BLYP predicts that Co5Ag6Ni (P3m1) has a mean density of states in a window of roughly ±0.4 eV centred on EF of 0.900 states/eV per atom, a spin polarisation near the Fermi level of -59.89 % and a highest spin magnetic moment among all atomic sites of 1.767 μ_B.
LDA predicts that V2WMoSi8 (Cmm2) has a mean density of states in a window of roughly ±0.4 eV centred on EF of 0.315 states/eV per atom.
GGA-PBE predicts that Mg14SiPb (Amm2) has a mean density of states in a window of roughly ±0.4 eV centred on EF of 0.414 states/eV per atom.
vdW-DF predicts that KYAg10 (P6/mmm) (uniaxially strained by -1.6% along [1-100]) has a mean density of states in a window of roughly ±0.4 eV centred on EF of 0.408 states/eV per atom.